Calculated properties

When the (001) Ni4Pd surface (C2/m) (10.6 Å thick) is calculated with PBEsol, the magnetic moment per atom is 0.61 μ_B/atom.